Calculated properties

hybrid DFT (HSE06) gives tetragonal Mg5Y3 (space group I4/mmm) a calculated band gap E_g of 0.0 eV.

HSE12 predicts that trigonal Hf5TaNbC3 (space group P3m1) has a calculated band gap E_g of 0.0 eV.

DD-r2SCANH predicts that monoclinic Cs2H2Te (space group C2/c) (biaxially strained by -1% in the (010) plane) has a calculated band gap E_g of 4.6 eV.

r2SCAN+D3(BJ) predicts that monoclinic Y3ScIn4O12 (space group Pm) has a calculated band gap E_g of 3.5 eV.

DFT-PBEsol predicts that monoclinic WAg2Ni2 (space group C2/m) (biaxially strained by -1% in the (001) plane) has a calculated band gap E_g of 0.0 eV.

M11 gives monoclinic silicon(IV) fluoride (space group C2/c) a calculated band gap E_g of 16.3 eV.

rev-vdW-DF2 gives monoclinic Co2CuAl4 (space group C2/m) a calculated band gap E_g of 0.0 eV.

DFT (r2SCAN) gives Sc3Sb2Te (space group C2/c) a calculated band gap E_g of 0.0 eV.

DD-r2SCANH gives triclinic C6H28N6S6Si2 (space group P-1) a calculated band gap E_g of 5.8 eV.

rSCAN gives tetragonal Sn2Cd3SeTe4 (space group I4mm) a calculated band gap E_g of 0.0 eV.

DFT-PBEsol predicts that PuAl3 (space group R-3m) (+3.6% uniaxial strain along [11-20], other dimensions held) (remark: not the ground state) has a calculated band gap E_g of 0.0 eV.

hybrid DFT (HSE06) predicts that GaNCl (space group C2/m) has a calculated band gap E_g of 3.8 eV.